crystal & space group & theory & remark & enthalpy of formation [eV/atom] \\
\hline
Ni9In2GaN3 & P-3m1 & r2SCAN & - & -0.17 \\
AlHfTaO6 & P42nm & r2SCAN & - & -3.43 \\
NaGaS2 & I-42d & HSE06 & - & -1.07 \\
TaW6Cu & P4/mmm & BLYP & doubtful: it includes the strain energy of another functional's geometry & 0.20 \\
L10 NiFe & P4/mmm & r2SCAN & - & -0.10 \\
C4H7N3S2 & P21/c & rMS-RPBEl & doubtful: it includes the strain energy of another functional's geometry & 0.08 \\
Mn2FeRh2CoAl2 & P-4m2 & AM05 & doubtful: it includes the strain energy of another functional's geometry & -0.40 \\
InBiS & C2/m & LDA & doubtful: it includes the strain energy of another functional's geometry & -0.34 \\
MnFe15 & Pm-3m & SevenNet-l3i5 (machine-learned potential) & - & -0.01 \\
Cd2Zn5Te7 & R3m & r2SCAN & - & -0.55 \\
ordered HfV3Si0.5Ge1.5 & C2 & r2SCAN & - & -0.33 \\
AgC6F5 & Cmcm & r2SCAN+D3(BJ) & - & -0.68 \\
YbAg2P2 & P-3m1 & PBEsol & - & -0.47 \\
FeNi3S4 & P-43m & PBEsol & - & -0.50 \\
Ti2SnS3Se3 & P3m1 & LDA & doubtful: it includes the strain energy of another functional's geometry & -1.06 \\
ordered TiSnS0.5Se3.5 & P3m1 & SOGGA & doubtful: it includes the strain energy of another functional's geometry & -0.53 \\